DFT results

Compound & Space group & System & Method & Remark & Result \\
\hline
ScInN$_{2}$ & P3m1, no. 156 & neutral scandium antisite on the indium site (ScIn), 36 atoms per supercell & DFT (LDA) & - & calculated widest band gap in the vicinity of the Fermi level 1.716 eV; calculated highest occupied to lowest unoccupied eigenvalue gap 1.716 eV \\
Ti$_{6}$CN$_{5}$ & P-1, no. 2 & nitrogen-site selenium (SeN) (site 1 of 3), 1/10 substitution & r2SCAN+SOC & doubtful: it includes the strain energy of another functional's geometry & substitution energy E$_{sub}$ 4.97 eV \\